Simulation summary

formula	space group	system	functional	remark	result
4H-silicon carbide	P63mc	Ni_Si, 4H polytype, charge +1, spin 1/2, on the hexagonal site of Si, about Cs symmetry, nucleus: C with 4 Si at 1.88 to 1.89 Å, 4.75 Å from the atom with the most spin	DD-PBE0 on HSE06 geometries	-	A_iso(¹³C) 8.15 MHz; ¹³C anisotropic hyperfine parameter b (A∥ = a + 2b) 2.30 MHz; Voronoi atomic spin population ρ 0.020 electrons
bare Cu(111)	-	isopropoxodimethylaluminium adsorbed on a full inhibitor layer of butanethiol (bound by BuSH → C4H9S* + ½ H2; 6.1 per nm²), less one molecule per cell,, 1.48 nm² cell, gas at 10 Pa	transition-state theory on optB88-vdW//r²SCAN+rVV10	not checked against measurements; the inhibitors move aside, over an unknown barrier; with estimated vibrations	log10 of the equilibrium fractional coverage of the molecular (non-dissociated) precursor state at 250 °C, ignoring its reactions -5.4
amorphous In-Ga oxide (In:Ga = 1:5)	-	Ga atom (bonded to 4 O; 3.97 Å from the defect) at an O vacancy (charge +2; the missing O was bonded to 1 In and 2 Ga; nearest metals Ga at 2.0 Å, In at 2.4 Å, Ga at 2.5 Å, Ga at 3.4 Å and Ga at 3.7 Å)	r2SCAN	not checked against measurements; a learned potential made the glass; the structure isn't a minimum in HSE06; includes a lasting rearrangement of the glass; without the cell's charged background, about 0.2 eV higher per unit of positive charge; with the core hole its sign may differ	initial-state chemical shift of the Ga 1s binding energy from its mean in the defect-free film -0.25 eV; initial-state ΔBE(Ga 1s) vs. the same atom without the defect -0.01 eV
low-density amorphous structure of InGaZnO4 at 4.75 grams per cubic centimetre	-	Ga atom (bonded to 4 O; 2.74 Å from the defect) at an O vacancy (charge +2; the missing O was bonded to 2 In and 1 Ga; nearest metals In at 1.9 Å, In at 2.5 Å, Ga at 2.7 Å, Ga at 3.4 Å and In at 3.8 Å)	LAK on r²SCAN geometries	such values missed their lab check; a learned potential made the glass	nuclear quadrupole coupling constant C_Q of ⁷¹Ga -24.2 MHz
scandium-doped TiO2 anatase with interstitial hydrogen (2 Sc in place of Ti and 2 H_int in 8 formula units)	-	fully optimized lattice, most stable atomic arrangement found	HSE06 on r²SCAN+rVV10 geometries	the same calculation in r2SCAN+rVV10 missed its lab check; these methods wrongly put other TiO2 phases below rutile	energy relative to rutile -29.0 meV per formula unit
gaseous Os(OH)2⁻	-	quartet, anion of: dihydroxoosmium	PBE0-D3(BJ)//ωB97X-D3(BJ)	the doublet is spin-contaminated, so the true gap may differ much	electronic energy of the doublet relative to the quartet 0.43 eV
the reaction NH3* → NH2* + H* on Si-terminated PtSi(011) (axes b < a < c)	-	-	RPBE//rev-vdW-DF2	-	forward barrier Ea,fwd, referenced to the adsorbed reactant 0.88 eV; Ea,app (from the gas-phase reactant) 0.10 eV
amorphous SiO2 after drying, with 1.4 free OH/nm² and exposed, strained Si centers	-	C atom (bonded to 3 H and Al; C-Al 1.94 Å) of intact adsorbed AlMe2(OiPr), adsorbate coverage of 0.69 per nm²	PBEsol ΔSCF on r²SCAN+rVV10 geometries	not checked against measurements; one small patch, and a learned potential made the glass; the surface is metastable, as it has a lower form; at best metastable, as a reacted form is lower	C 1s core-electron binding energy shift (ΔCEBE) relative to C attached to 3 H and Al in an isolated (CH3)2AlOCH(CH3)2 molecule -0.78 eV
Ne–Tc pair (neutral atoms, isolated)	-	lowest electronic state found, relative to the separated-atom limit	scalar-relativistic PBE0	not checked against measurements	potential energy of interaction with the atoms 1.1 Å apart 45.32 eV; potential energy of interaction with the atoms 1.2 Å apart 29.85 eV; potential energy of interaction with the atoms 1.3 Å apart 19.38 eV; potential energy of interaction with the atoms 1.4 Å apart 12.70 eV; potential energy of interaction with the atoms 1.5 Å apart 8.496 eV; potential energy of interaction with the atoms 1.6 Å apart 5.882 eV
amorphous indium gallium zinc oxide with an atomic ratio of In:Ga:Zn = 3:1:1	-	In atom (bonded to 6 O; 3.46 Å from the defect) at an O vacancy holding one H (charge -1; as H on metal; the missing O was bonded to 3 In and 1 Ga; nearest metals Ga at 1.7 Å, In at 2.4 Å, In at 2.6 Å, In at 2.9 Å and In at 3.4 Å)	r2SCAN	such values missed their lab check, which had only other elements; a learned potential made the glass; it may ionize in a larger cell; metals trap two of the electrons, and in HSE06 such forms are almost never as stable as charge +1; includes a lasting rearrangement of the glass	¹¹⁵In quadrupole coupling C_Q (eQV_zz/h) 189 MHz; EFG tensor asymmetry 0.79
H3PO4 attack on a Sc(OH)2(H2O)-NHSc(OH)2(H2O) cluster representing ScN with Sc–N bond rupture in aqueous medium	-	1 M etchant, 3 more waters treated explicitly, bond from the metal to the incoming group forms first	PBE0-D3(BJ)/SMD//B3LYP-D4	this method missed its lab check; rough, as its top isn't a saddle; the metal has fewer neighbors than in many solids, so may react far more easily than its film; the metal may hold too few waters; ωB97M-V's barriers on metals are below measured ones; forms with a further bridge, which can be much lower, were left out	Gibbs free energy barrier at 25 °C (largest rise from the reactants or any preceding minimum) 52.8 kJ/mol; decadic logarithm of the Eyring–Polanyi rate per bond in s⁻¹ at 25 °C with etchant at 1 mol dm⁻³ 3.5
free-standing (110) slab of tetragonal (P42/nmc) Hf0.5Zr0.5O2 with 6 cation layers	-	indices based on a 3.6 × 3.6 × 5.2 Å unit cell, layered Hf/Zr ordering, 1 adsorbed NH3 per face, 26 Å² surface cell	one-shot HSE06 on r²SCAN+rVV10 orbitals and geometries	this method missed its lab check; it may have no barrier to the lower form; sensitive to the arrangement of H; only metastable; the k-mesh can miss a band edge	ionisation potential from the bulk valence band maximum averaged over the two faces 7.42 eV